DFT results

Crystal & Space group & System & Method & Result \\
\hline
AlB2-type ZrB2 & P6/mmm & - & r2SCAN+rVV10 & density of states within about 0.4 eV of the Fermi energy 0.103 states/eV per atom \\
rhombohedral Rh2Y3 & R-3 & neutral N_i, 30-atom host supercell & DFT-HSE06 & density of states within about 0.4 eV of the Fermi energy 0.457 states/eV per atom \\
2H-CuAlO2 & P63/mmc & Cd substituting for Cu, 1 in 8 & BEEF-vdW & calculated largest gap near E_F 1.053 eV; calculated energy separation between the highest filled and lowest empty states 0.000 eV \\
orthorhombic CuAg7 & Cmmm & (100) facet, 11.7 Å thick film & DFT-HSE06 & calculated electronic band gap 0.00 eV \\